compound  space group  system  method  remark  result
C  #227  under uniaxial strain perpendicular to (111), in-plane lattice parameters fixed  r²SCAN  -  strain energy at 1.2% tensile strain 3.0 meV atom⁻¹; strain energy at 3% tensile strain 18.1 meV atom⁻¹; strain energy at 6% tensile strain 67.4 meV atom⁻¹; strain energy at 9% tensile strain 139.7 meV atom⁻¹; strain energy at 12% tensile strain 226.1 meV atom⁻¹; strain energy at 12.8% tensile strain 250.6 meV atom⁻¹
Ta  Im-3m  in uniaxial strain normal to (100), lateral lattice held  r²SCAN  past the first instability in r2SCAN  strain energy at 21% tensile strain 445.2 meV atom⁻¹; strain energy at 24% tensile strain 550.6 meV atom⁻¹; strain energy at 27% tensile strain 659.8 meV atom⁻¹; strain energy at 30% tensile strain 772.0 meV atom⁻¹; strain energy at 33% tensile strain 885.1 meV atom⁻¹; strain energy at 36% tensile strain 998.7 meV atom⁻¹
AsGa  #216  ordered substitutional alloy with C occupying 1/8 of the Ga sites, electrically neutral F$\bar{4}$3m cell of Ga$_7$CAs$_8$, tensile test along [111], fully relaxed apart from the imposed strain  r²SCAN  run without spin, though a magnetic state lies lower at the highest stress  strain energy at 1% tensile strain 0.8 meV atom⁻¹; strain energy at 2.5% tensile strain 5.0 meV atom⁻¹; strain energy at 5% tensile strain 18.7 meV atom⁻¹; strain energy at 6.2% tensile strain 27.8 meV atom⁻¹; strain energy at 7.5% tensile strain 38.1 meV atom⁻¹; strain energy at 10% tensile strain 61.3 meV atom⁻¹
Si  #227  under uniaxial tension along [110], all other stress components relaxed  r²SCAN  -  strain energy at 30% tensile strain 523.1 meV atom⁻¹; strain energy at 31.2% tensile strain 549.6 meV atom⁻¹; strain energy at 32.5% tensile strain 573.6 meV atom⁻¹
O$_2$Si  #152  low-quartz structure, uniaxial strain ⊥ (11$\bar{2}$0), laterally clamped  r²SCAN  -  strain energy at 1.2% tensile strain 0.5 meV atom⁻¹; strain energy at 3% tensile strain 3.1 meV atom⁻¹; strain energy at 6% tensile strain 12.9 meV atom⁻¹; strain energy at 9% tensile strain 31.0 meV atom⁻¹; strain energy at 12% tensile strain 59.1 meV atom⁻¹; strain energy at 15% tensile strain 99.6 meV atom⁻¹
Al$_3$Sc  #221  L12-ordered, fully relaxed [100] tensile test  r²SCAN  -  strain energy at 1% tensile strain 1.0 meV atom⁻¹; strain energy at 2.5% tensile strain 6.2 meV atom⁻¹; strain energy at 5% tensile strain 23.6 meV atom⁻¹; strain energy at 7.5% tensile strain 50.3 meV atom⁻¹; strain energy at 10% tensile strain 84.0 meV atom⁻¹; strain energy at 12.5% tensile strain 121.6 meV atom⁻¹
Pt  #225  sheared along [11$\bar{2}$] on (111), cell otherwise free to relax  r²SCAN  a lower, probably false magnetic state was set aside; run without spin, though a magnetic state lies lower at the highest stress  stored elastic energy under 7% shear deformation 5.5 meV atom⁻¹; stored elastic energy under 10.5% shear deformation 8.0 meV atom⁻¹
NiSi  Pnma  MnP-type structure, axes b < a < c, in biaxial tension in (100), equal strains in the plane, free along its normal  r²SCAN  -  elastic strain energy per atom under a biaxial strain of 0.8% 1.3 meV atom⁻¹; elastic strain energy per atom under a biaxial strain of 2% 8.0 meV atom⁻¹; elastic strain energy per atom under a biaxial strain of 4% 29.3 meV atom⁻¹; elastic strain energy per atom under a biaxial strain of 5% 45.0 meV atom⁻¹; elastic strain energy per atom under a biaxial strain of 6% 63.0 meV atom⁻¹; elastic strain energy per atom under a biaxial strain of 6.7% 76.2 meV atom⁻¹
Au  Fm-3m  in shear on (111) along [11-2], other stresses relaxed  r²SCAN  -  stored elastic energy under 1.4% shear deformation 0.1 meV atom⁻¹; stored elastic energy under 3.5% shear deformation 0.7 meV atom⁻¹; stored elastic energy under 7% shear deformation 2.5 meV atom⁻¹; stored elastic energy under 8.8% shear deformation 3.5 meV atom⁻¹; stored elastic energy under 10.5% shear deformation 4.6 meV atom⁻¹; stored elastic energy under 14% shear deformation 6.5 meV atom⁻¹
MgO  #225  under uniaxial tension along [111], all other stress components relaxed  r²SCAN  past the first instability in r2SCAN  strain energy at 32.5% tensile strain 871.8 meV atom⁻¹; strain energy at 35% tensile strain 985.7 meV atom⁻¹; strain energy at 37.5% tensile strain 1102.5 meV atom⁻¹; strain energy at 40% tensile strain 1221.4 meV atom⁻¹; strain energy at 42.5% tensile strain 1341.7 meV atom⁻¹; strain energy at 45% tensile strain 1463.0 meV atom⁻¹
W  #229  compressed along the [111] axis, cell otherwise free to relax  r²SCAN  -  deformation energy (12% compressive strain) 450.4 meV atom⁻¹; deformation energy (14% compressive strain) 662.8 meV atom⁻¹; deformation energy (16% compressive strain) 934.4 meV atom⁻¹
In  #139  body-centred tetragonal structure, in tension along [001], other stresses relaxed  r²SCAN  in r2SCAN the structure is unstable, or nearly so, even before it's strained  strain energy at 45% tensile strain 201.5 meV atom⁻¹; strain energy at 47.5% tensile strain 217.3 meV atom⁻¹; strain energy at 50% tensile strain 233.0 meV atom⁻¹
NTa  #187  WC structure, sheared on the (10$\bar{1}$0) plane in the [0001] direction, all other stresses zero  r²SCAN  -  stored elastic energy under 15.4% shear deformation 173.8 meV atom⁻¹; stored elastic energy under 17.5% shear deformation 210.5 meV atom⁻¹; stored elastic energy under 21% shear deformation 269.2 meV atom⁻¹
InP  #216  compressed along the [111] axis, cell otherwise free to relax  r²SCAN  -  deformation energy (23.1% compressive strain) 454.5 meV atom⁻¹; deformation energy (24% compressive strain) 486.3 meV atom⁻¹; deformation energy (26% compressive strain) 554.4 meV atom⁻¹
LiO$_3$Ta  #161  structure type LiNbO$_3$, equal biaxial tensile strain parallel to (10$\bar{1}$0), stress-free along the normal  r²SCAN  -  elastic strain energy per atom under a biaxial strain of 0.8% 1.1 meV atom⁻¹; elastic strain energy per atom under a biaxial strain of 2% 7.5 meV atom⁻¹; elastic strain energy per atom under a biaxial strain of 4% 29.0 meV atom⁻¹
Nb  #229  sheared along [$\bar{1}$$\bar{1}$1] on (112), cell otherwise free to relax  r²SCAN  -  stored elastic energy under 1.4% shear deformation 0.2 meV atom⁻¹